| Compound | Symmetry | Case | Method | Remark | Result | observed |
|---|---|---|---|---|---|---|
| orthorhombic CsRbBa2I6 | Pmn21 | - | PET-MAD-S 1.6 (machine-learned potential) | - | volume 48.8 Å³ per atom | - |
| L10 PtZn(110) surface | P4/mmm | 10.2 Å film | revPBE | - | density of states within about 0.2 eV of the Fermi level 0.335 states/eV per atom | - |
| tetragonal NbN(110) surface | I41md | 5.1 Å film | r²SCAN | - | ionization energy 2.96 eV | - |
| monoclinic PdTiMoS6 | Cm | - | PET-MAD-S 1.6 (machine-learned potential) | doubtful: it includes the strain energy of another functional's geometry | formation energy -0.83 eV per atom | - |
| rhombohedral Hf8BN3O4 | R-3m | - | AM05 | doubtful: it includes the strain energy of another functional's geometry | energy of mixing from Hf2BO and Hf2NO in the R-3m structure -36.76 meV/atom | - |
| B20 NiSi(001) surface | P213 | 4.5 Å film | vdW-DF-C09 | - | density of states within about 0.2 eV of the Fermi level 0.389 states/eV per atom | - |
| monoclinic RuNiSi2 | P21 | - | PBEsol | - | volume 11.9 Å³ per atom | - |
| ZrC | - | thin (001)-oriented layer, about 9 Å thick, with Hf for the outermost Zr | PBEsol | - | density of states within about 0.2 eV of the Fermi level 0.169 states/eV per atom | - |
| bcc Fe | - | - | PBE | - | lattice constant a 2.832 Å; density 8.168 g/cm³; mean distance to the nearest neighbour 2.452 Å; shortest distance between two atoms 2.452 Å | a = 2.867 Å (bcc, 298 K, X-ray diffraction), density 7.9 g/cm³ (bcc, 298 K) |
| rhombohedral YAlO3(11-20) surface | R-3c | 7.9 Å film | PBE | - | electron affinity 2.56 eV | - |
| LiNaS | F-43m | - | r²SCAN | - | theoretical band gap 3.66 eV | - |
| orthorhombic ordered Hf0.5Ti0.5Si | Pmn21 | - | r²SCAN | - | density of states within about 0.2 eV of the Fermi level 0.238 states/eV per atom | - |
| orthorhombic ordered Hf0.5Zr0.5Si(010) surface | Pmc21 | 15.9 Å film | r²SCAN | doubtful: it includes the strain energy of another functional's geometry | surface energy 2.42 J/m² | - |
| trigonal Mn2P2As3Cl3 | P31m | nanosheet, 1 layer | PBE | doubtful | work function 5.78 eV | - |
| HfZrSe4 | C2/m | sheet, 2 layers | r²SCAN+rVV10 | - | electron affinity 5.20 eV | - |
| orthorhombic ordered Si0.5Ge0.5(010) surface | Imm2 | 17.8 Å film, hydrogen-capped | PBEsol | - | ionization energy 4.42 eV | - |